DFT results

| crystal | method | result |
|---|---|---|
| Ag-doped Mo(100) (one substitutional Ag in the topmost layer) | rev-vdW-DF2 | vertical position of Ag above the clean surface's outermost atoms 0.31 angstrom; Δr(Ag) relative to the lattice site 0.38 angstrom; minimum Ag–Mo interatomic distance 2.85 angstrom; partial charge on Ag from Bader analysis -0.42 e; largest atomic displacement in the host lattice 0.24 angstrom |
| substitutional Ag on one Al site 2.9 Å below the Al-terminated NiAl(100) surface | rev-vdW-DF2 | vertical position of Ag above the clean surface's outermost atoms -2.78 angstrom; Δr(Ag) relative to the lattice site 0.08 angstrom; minimum Ag–Ni interatomic distance 2.64 angstrom; minimum Ag–Al interatomic distance 2.70 angstrom; partial charge on Ag from Bader analysis -0.51 e; largest atomic displacement in the host lattice 0.24 angstrom |